Crystal, Space group, System, Theory, Remark, Result
Pr-substituted m-phase ZrO2 (P21/c) with a Pr cation fraction of 18.8% and a compensating O-vacancy fraction of 4.69%, -, "fully relaxed Zr26Pr6O61 supercell, one special quasi-random structure", r²SCAN+rVV10, -, effective CN of Pr 6.6; mean bond length around Pr 2.377 Å; effective CN of Zr 6.3; mean bond length around Zr 2.134 Å; effective CN of O 3.2; mean bond length around O 2.157 Å
Si3N4 capped with SiO2, -, N atom (bonded to 3 Si at 1.71 to 2.06 Å; 3.2 Å from the defect's centre; 3.2 Å into the amorphous Si3N4 from the interface) at an O vacancy (charge -1; spin moment 1 μB; 0.3 Å into the amorphous Si3N4 from the interface) in a stack, PBEsol ΔSCF on HSE06 geometries, atoms' shifts narrowly missed their lab check; one small model of the interface; the carrier is trapped on other atoms nearby, ΔEB^initial(N 1s) vs. the same atom without the defect -1.32 eV; final-state contribution to the N 1s core-level shift relative to the same atom without the defect -0.08 eV
amorphous In-Ga-Zn oxide (In:Ga:Zn = 2:3:1), -, "O atom (bonded to 1 In, 1 Ga and 1 Zn at 1.86 to 2.06 Å), defect-free, quenched sample 5", HSE06 on r²SCAN geometries, such values missed their lab check; a learned potential made the glass, C_Q(¹⁷O) 4.84 MHz
"loss of one H atom from adsorbed SiHC(CH3)(NCH3)2 to the Ni(111) surface, leaving SiC(CH3)(NCH3)2* and H*", -, -, RPBE//rev-vdW-DF2, the saddle is mainly another motion than the bond's breaking; further bonds break past the saddle, activation energy (Ea) relative to the adsorbed reactant state 0.11 eV
TiSi2, Fddd, "I_i, ground-state site, kick-out geometry with I on the Si site, I neighbors: 5 Ti and 10 Si, matrix Si shifted off-lattice", r2SCAN meta-GGA, -, closest I-Ti contact 2.65 Å; closest I-Si contact 2.79 Å; off-centre distance of iodine from the closest ideal silicon site (vacated) 0.13 Å
"amorphous multicomponent oxide with In, Ga and Zn cations in a mole ratio of 2:1:2", -, "In atom (bonded to 6 O; 3.92 Å from the defect) at an O vacancy (charge 0; the missing O was bonded to 2 In and 2 Ga; nearest metals In at 1.9 Å, Ga at 2.1 Å, Ga at 2.2 Å, In at 2.4 Å and Zn at 2.9 Å)", r2SCAN meta-GGA, "such values missed their lab check, which had only other elements; a learned potential made the glass; it may ionize in a larger cell", ¹¹⁵In quadrupolar coupling constant C_Q 110 MHz; asymmetry parameter η of the electric field gradient tensor 0.57
sapphire (Al2O3), -, "Ga_Al–O_i center, charge -1, spin 1/2, about C1 symmetry, nucleus: O with 4 Al at 1.83 to 1.99 Å, 2.18 Å from the atom with the most spin", HSE06 hybrid DFT, this charge is never the stable one, p-projected spin magnetization within the atom's PAW sphere 0.032 electrons
the aqueous cleavage of the Si-N bond of SiCl(OH)2-NHSiH3 (a cluster model of nitride with leftover Cl) by OH⁻ with N(CH3)4⁺, -, "3 further explicit waters, etchant at 1 mol/L, its parts already together, associative path", r²SCAN-D4/SMD//B3LYP-D4, this method missed its lab check, "relative Gibbs energy of the post-reaction complex (25 °C, separated reactants as zero) -64.4 kJ/mol"
Cu, Fm-3m, "interstitial B paired with Co substituting for Cu, supercell of 108 sites, pair distance 1.83 Å, 4 shared host neighbours, B with 5 neighbouring Cu", r2SCAN meta-GGA, -, change in relaxation volume upon pair formation -1.3 Å^3; max. displacement of a matrix atom 0.16 Å; partial charge on cobalt from Bader analysis 0.04 e; closest Co-Cu contact 2.47 Å; Co off-site displacement 0.14 Å; partial charge on boron from Bader analysis -0.22 e
α-quartz SiO2(0001) at a geminal silanol density of 9.7 nm⁻², -, "reaction O-H* + Si2Cl6 → O-Si(SiCl3)Cl2* + HCl (first ligand exchange; SiCl3 = trichlorosilyl), 1.44 nm² surface cell", ωB97M-V//r²SCAN+rVV10, not checked against measurements, "energy of adsorption before reaction, with negative values for bound states -0.59 eV; energy change on going from the separated reactants to the separated products -0.30 eV; overall reaction energy at the best site found, separated reactants to separated products -0.45 eV; product-complex energy relative to the separated reactants (products adsorbed, not yet desorbed) -0.60 eV; ΔE_des of the gaseous product 0.30 eV"
amorphous In-Zn-O with In:Zn = 1:3, -, "O atom (bonded to 4 Zn at 1.89 to 2.21 Å), pristine structure from quench run 6", HSE06 on r²SCAN geometries, such values missed their lab check; a learned potential made the glass, C_Q(¹⁷O) 3.20 MHz
H-Si(111) surface with each top Si atom singly terminated, -, "etch step (*Si)3Si(OH) + H2O2(g) → (*Si)2Si(OH)2 + *Si(OH) (H2O2 breaking the Si-Si back bond), 1.15 nm² surface cell", RPBE//r²SCAN+rVV10, not checked against measurements, energy of the product state with respect to the non-interacting reactants -2.54 eV
HfN, Fm-3m, "Zr diffusion by exchange with a vacancy, substitutional on the Hf site, paired with V_Hf", RPBE on r²SCAN geometries, not checked against measurements; activation energies built on it missed their lab check, "migration energy for three-dimensional diffusion 4.43 eV; highest saddle-point energy for solute jumps, relative to the most stable solute–vacancy pair 4.43 eV"
cubic ZnS, -, Au_Zn, r2SCAN meta-GGA, -, "net atomic charge of Au from Bader analysis, defect charge state +1 0.35 e; net atomic charge of Au from Bader analysis, defect charge state -1 0.13 e"
bixbyite In2O3, Ia-3, "Ga_In–N_O center, charge +3, spin 1, on the In site with 6 O at a mean 2.19 Å, about C1 symmetry, nucleus: O with 1 N at 1.25 Å and 2 In at 2.44 to 2.48 Å, 1.25 Å from the atom with the most spin", HSE06 hybrid DFT, the ground state is unsure, p-projected spin magnetization within the atom's PAW sphere 0.496 electrons
adsorbate-free rutile-type TiO2(110), -, "ordered monolayer of the phosphonic acid C7H9O3P (R-PO(OH)2 → RPO3H* + H*, R = benzyl, H* on a surface anion)", BEEF-vdW on rev-vdW-DF2 geometries, "not checked against measurements; sensitive to the slab's thickness; a small difference, which magnifies errors; at one density or more, not every molecule is bonded to the surface; at one density or more, protons moved, so the layer isn't quite the equation's product", differential reaction energy per molecule from 3.49 to 5.23 molecules/nm² (negative = favorable) 0.2 eV
first activated complex formed as HF splits the zirconium–oxygen bond of Zr(OH)F2-OZr(OH)3 (a cluster mimicking ZrO2) in aqueous solution, -, "3 further explicit waters, etchant at 1 mol/L, a path on which the metal first binds the new group; at this point: Zr-F forms and H transfer", B3LYP-D4/C-PCM, -, Zr–O_LG distance (LG: leaving group) 1.968 Å; absolute value of the imaginary frequency 57 cm-1; internuclear distance of the nascent Zr–F bond 3.345 Å; angle between the incoming and leaving groups at the reaction center 70 °
metathesis reaction TaHI4 + BH3 → TaH2I3 + BH2I in the gas phase, -, -, collision-limit rate theory on CCSD(T)//ωB97X-D3(BJ), "not checked against measurements; no saddle was found, and the real rate may be far lower; the pair may be trapped as a complex", decadic logarithm of an upper limit on the reaction rate constant in cm³ per molecule per second at 100 °C in the high-pressure limit -17.2; decadic logarithm of an upper limit on the reaction rate constant in cm³ per molecule per second at 200 °C in the high-pressure limit -15.2; decadic logarithm of an upper limit on the reaction rate constant in cm³ per molecule per second at 300 °C in the high-pressure limit -13.9; decadic logarithm of an upper limit on the reaction rate constant in cm³ per molecule per second at 400 °C in the high-pressure limit -12.9
"amorphous multicomponent oxide with In, Ga and Zn cations in a mole ratio of 1:3:6", -, "O atom (bonded to 1 In, 1 Ga and 1 Zn; 3.53 Å from the defect) at an O vacancy holding one H (charge +1; as H on metal; the missing O was bonded to 3 In and 1 Zn; nearest metals In at 2.2 Å, In at 2.5 Å, Zn at 2.5 Å, In at 2.5 Å and In at 3.0 Å)", r2SCAN meta-GGA, "not checked against measurements; a learned potential made the glass; without the cell's charged background, about 0.2 eV higher per unit of positive charge; with the core hole its sign may differ", "ΔEB(O 1s, initial state) with respect to the pristine-film O average -0.45 eV; change in the atom's initial-state O 1s binding energy on introducing the defect 0.05 eV"
the reaction CH3OH* → CH3O* + H* on Ru(0001) precovered with 5.9 O per nm², -, 1.02 nm² cell, r²SCAN+rVV10//rev-vdW-DF2, the same calculation in rev-vdW-DF2 missed its lab check on clean surfaces' barriers; any barrier to entering the layer is left out, saddle-point energy with respect to the gaseous reactant -0.09 eV
amorphous Ga-Zn-O with Ga:Zn = 5:1, -, "O atom (bonded to 3 Ga; 2.68 Å from the defect) at interstitial H (charge -1; as H on metal; nearest metals Zn at 1.6 Å, Ga at 1.8 Å, Ga at 2.7 Å, Ga at 2.8 Å and Ga at 2.8 Å)", r2SCAN meta-GGA, such values missed their lab check; a learned potential made the glass; usually not the lowest form at this charge, C_Q(¹⁷O) 5.74 MHz; asymmetry parameter η of the electric field gradient tensor 0.19
gaseous In(C5Me5)Me2, -, name: dimethyl(pentamethylcyclopentadienyl)indium, G0W0@ωB97X-D3(BJ)//ωB97X-D3(BJ), not checked against measurements, "negative of the energy of occupied level 8 relative to vacuum, counted from the highest, degenerate levels grouped 13.5 eV; negative of the energy of occupied level 9 relative to vacuum, counted from the highest, degenerate levels grouped 13.8 eV; negative of the energy of occupied level 10 relative to vacuum, counted from the highest, degenerate levels grouped 14.3 eV; negative of the energy of occupied level 11 relative to vacuum, counted from the highest, degenerate levels grouped 14.4 eV; negative of the energy of occupied level 12 relative to vacuum, counted from the highest, degenerate levels grouped 14.9 eV; negative of the energy of occupied level 13 relative to vacuum, counted from the highest, degenerate levels grouped 15.0 eV"
"polar Pca2₁ phase of HfO2 with 12.5 cat.% La and compensating vacancies on 3.12% of O sites, the La filling adjacent cation planes perpendicular to b in turn", -, "mechanically free Hf28La4O62 cell, single-domain switching by way of Pbcm, oxygen traversing the cation layers", r²SCAN+rVV10, this method missed its lab check; includes an atom's hop to another site; real films switch at far lower fields, "intrinsic coercive field from max. dE/dP along the path, forward switching 20.5 MV/cm; intrinsic coercive field from the maximum slope of the switching path, backward 15.3 MV/cm"
wurtzite ZnO, P63mc, "Li_Zn–Na_Zn center, lowest-energy configuration for each charge state", HSEsol, not checked against measurements, "lowest principal value of the force dipole tensor at defect charge q = -1, Fermi level at the top of the valence band (positive when it dilates the crystal) 1.8 eV; intermediate principal value of the elastic dipole tensor (positive = expansive) for charge state -1, Fermi level at the VBM 3.0 eV; most positive principal value of the elastic dipole tensor for charge state -1, Fermi level pinned at the VBM (positive for an expansive defect) 3.5 eV"